First-principles data

We ran r²SCAN+rVV10 on NaBa2Te3 (space group C2/m) and found that its ρ<sub>calc</sub> is 4.53 g/cc, its energy above the convex hull of competing phases is 162 meV atom⁻¹ and its cohesion energy is 3.71 eV per atom.

We ran PBE on K<sub>3</sub>Cr<sub>4</sub>S<sub>8</sub> (space group No. 166) and found that its ρ<sub>calc</sub> is 3.11 g/cc, its energy above the convex hull of competing phases is 134 meV atom⁻¹, its cohesion energy is 3.67 eV per atom and its DOS at the Fermi level is 0.50 per eV per atom.

We ran r²SCAN+rVV10 on Ti<sub>3</sub>TaS<sub>2</sub> (space group No. 99) and found that its magnetic moment is 0.00 μB per atom.

When Be<sub>2</sub>SeS (space group No. 33) is calculated with HSE06, the calculated band gap E<sub>g</sub> is 4.30 eV.

We ran r²SCAN+rVV10 on TlIn<sub>3</sub>S<sub>5</sub> (space group No. 12) and found that its bulk modulus K is 44 GPa.

We ran r2SCAN on Ca<sub>2</sub>Ni<sub>3</sub>Si<sub>5</sub> (space group No. 72) and found that its ρ<sub>calc</sub> is 4.35 g/cc, its energy above the convex hull of competing phases is -13 meV atom⁻¹, its cohesion energy is 4.74 eV per atom and its DOS at the Fermi level is 0.33 per eV per atom.

When CaEuSi<sub>4</sub> (space group No. 164) is calculated with r2SCAN, the magnetic moment is 1.16 μB per atom.

When hexagonal Tm₄AuN₃ (space group P6₃/mmc, #194) is calculated with r2SCAN (remark: 4f moments left out), the maximum local magnetic moment is 0.09 μB, the μ<sub>0M</sub> is 0.09 T and the abs(P(E<sub>F</sub>)) is 15 %.